NbSe2IBr (P-1) / MACE-MPA-0+D3(BJ) (machine-learned potential) (remark: without LO-TO splitting) / highest Γ-point phonon frequency 313 1/cm
CoPt5Ni6 (Immm) / PET-OMat-S (machine-learned potential) (remark: without LO-TO splitting) / highest Γ-point phonon frequency 239 1/cm
CuAg5 (P4/mmm) / PET-OMat-S (machine-learned potential) (remark: without LO-TO splitting) / highest Γ-point phonon frequency 179 1/cm
Zn4CdTe5 (I-4) / PBEsol (remark: without LO-TO splitting) / highest Γ-point phonon frequency 182 1/cm
SnW2S5Te (Cm) / rVV10 (remark: without LO-TO splitting) / highest Γ-point phonon frequency 383 1/cm
Pd6Au5Ag (P2/m) / PET-MAD-S 1.6 (machine-learned potential) (remark: without LO-TO splitting) / highest Γ-point phonon frequency 185 1/cm
Al2Au2Dy (P4/nmm) / PET-OMat-S (machine-learned potential) (remark: without LO-TO splitting) / highest Γ-point phonon frequency 342 1/cm
Nb2Zr2C3 (R-3m) / PBEsol (remark: without LO-TO splitting) / highest Γ-point phonon frequency 655 1/cm